Computed values

Calculations on HfSi2O6 in C222 (on the lattice of GeSi2O6) with DFT (PBEsol) yield a theoretical smallest direct gap of 4.696 eV.

Calculations on NaCaTlSi in F-43m with rev-vdW-DF2 yield a longitudinal speed of sound in a polycrystal of 3.649 km/s, a transverse speed of sound in a polycrystal of 2.131 km/s and an elastic Debye temperature of 242.2 K.

With AM05, we obtain for SrPdCu4 in P-6m2 (-0.75% biaxial strain in the (0001) plane) (remark: doubtful: the k-mesh, or the interpolation on it, may be too coarse) a density of states within about 0.2 eV of the Fermi level of 0.290 states/eV per atom.

With GFN1-xTB (tight binding), we obtain for Al6NP4As in P3m1 an elastic constant C44 of 28.07 GPa, a Poisson's ratio (Hill average) of 0.297, a Vickers hardness (empirical estimate) of 5.022 GPa, a longitudinal speed of sound in a polycrystal of 6.667 km/s, a transverse speed of sound in a polycrystal of 3.583 km/s and an elastic Debye temperature of 438.7 K.

With DFT (PBEsol), we obtain for RaTiSeO6 in P312 (at 6 GPa) a theoretical smallest direct gap of 1.588 eV.

Calculations on LiAlSiS4 in I-4 with HSE06 hybrid DFT yield an energy of formation of -1.11 eV/atom.

With WC, we obtain for InB2 in P6/mmm a volume of 11.7 Å³/atom.

Calculations on H6VO3F3 in R3m with HLE17 yield a net moment of 0.15 μB/atom.

Calculations on CsCdInP2 in C2/m with WC yield a hole mass (harmonic mean over directions) of 0.794 m_e.

Calculations on NiB4 in R-3m (+1.6% biaxial strain in the (0001) plane, other dimensions held) with PET-OMat-S (machine-learned potential) yield an energy relative to the unstrained cell of 5.781 meV/atom and a mean in-plane stress, positive in tension of 7.746 GPa.

With rVV10, we obtain for ordered Ta0.5Nb0.5ZrSe3Te in P3m1 a volume of 25.6 Å³/atom.

Calculations on rhenium triboride (ReB3) in R-3m (-3% biaxial strain in the (0001) plane) with r2SCAN meta-GGA (remark: doubtful) yield an energy relative to the unstrained cell of 29.73 meV/atom.

With MACE-MPA-0 (machine-learned potential), we obtain for TaNbMn2Ni4 in P4/mmm a volume of 12.9 Å³/atom.

Calculations on CrNi3Al2 in Cmmm (on the lattice of CrRu3Al2) with DFT (PBEsol) yield a mean distance to the nearest neighbour of 2.541 Å and a mean distance from the Ni site to its first shell of neighbours of 2.691 Å.

Calculations on Sn3S3Se2Te in P3m1 (+1.6% biaxial strain in the (0001) plane, other dimensions held) with BEEF-vdW (remark: doubtful: the average over energy may be far from the value at the Fermi level itself, and can even change the other way) yield a density of states within about 0.2 eV of the Fermi level of 0.148 states/eV per atom.

Calculations on NiPtAu2Ag4 in Pm (+3% biaxial strain in the (001) plane) with r2SCAN meta-GGA yield a longest distance from Au to its first shell of neighbours of 2.946 Å and a strain normal to the (001) plane of -2.836 %.